Crystal & Symmetry & Case & Method & Atomic volume [Å³ per atom] \\
\hline
TaNi & P4/nmm & +1.5% biaxial strain in the (001) plane & PBEsol & 14.3 \\
PtCu2Al4 & Cmmm & - & r2SCAN & 14.5 \\
Tl$_{4}$InBr$_{3}$I$_{2}$ & C2/m & - & PBEsol & 37.3 \\
V$_{2}$TaWGe$_{8}$ & P-1 & - & N12 & 14.7 \\